Simulation summary

černýite (CdCu2S4Sn) | HSE06 (remark: without LO-TO splitting) | highest-frequency Γ mode without LO–TO splitting: 356 1/cm
CsGe2KPd (P-6m2) | r2SCAN (remark: without LO-TO splitting) | highest-frequency Γ mode without LO–TO splitting: 397 1/cm
Mo3STe5 (P3m1) | r2SCAN+rVV10 (remark: without LO-TO splitting) | highest-frequency Γ mode without LO–TO splitting: 333 1/cm
GeHfTa (Fmmm) | MACE-MPA-0 (machine-learned potential) (remark: without LO-TO splitting) | highest-frequency Γ mode without LO–TO splitting: 195 1/cm
Mg2S2Se3Zn3 (R3m) | r2SCAN (remark: without LO-TO splitting) | highest-frequency Γ mode without LO–TO splitting: 380 1/cm
GaGeMo4 (P4/mmm) | MACE-MPA-0 (machine-learned potential) (remark: without LO-TO splitting) | highest-frequency Γ mode without LO–TO splitting: 225 1/cm
MgCd2WO6 (R3), on the lattice of MgZn2WO6 | PET-OMat-S (machine-learned potential) (remark: without LO-TO splitting) | highest-frequency Γ mode without LO–TO splitting: 845 1/cm
ordered Mg0.25Cd0.75F2 (Immm) | r2SCAN+D4 (remark: without LO-TO splitting) | highest-frequency Γ mode without LO–TO splitting: 494 1/cm
Cd6MgS7 (R3m) | PET-MAD-S 1.6 (machine-learned potential) (remark: without LO-TO splitting) | highest-frequency Γ mode without LO–TO splitting: 378 1/cm
ordered InAs0.4Sb0.6 (Imm2), -3% biaxial strain in the (001) plane | r2SCAN (remark: without LO-TO splitting) | highest-frequency Γ mode without LO–TO splitting: 218 1/cm
Bi3Nb2Ta (I41md) | MACE-MPA-0 (machine-learned potential) (remark: without LO-TO splitting) | highest-frequency Γ mode without LO–TO splitting: 182 1/cm
Sr2FeAuP2 (P-6m2) | PET-OMat-S (machine-learned potential) (remark: not the ground state; without LO-TO splitting) | highest-frequency Γ mode without LO–TO splitting: 278 1/cm
GeSi10C (P3m1), +1.5% biaxial strain in the (11-20) plane, other dimensions held | MACE-MPA-0 (machine-learned potential) (remark: without LO-TO splitting) | highest-frequency Γ mode without LO–TO splitting: 617 1/cm
AlCr2Mn3 (P4/mmm) | r2SCAN (remark: without LO-TO splitting) | highest-frequency Γ mode without LO–TO splitting: 391 1/cm
CaPtAl (P4/nmm) | PET-MAD-S 1.6 (machine-learned potential) (remark: without LO-TO splitting) | highest-frequency Γ mode without LO–TO splitting: 318 1/cm
O3Sr2Zn (Immm) | SevenNet-0 (machine-learned potential) (remark: without LO-TO splitting) | highest-frequency Γ mode without LO–TO splitting: 424 1/cm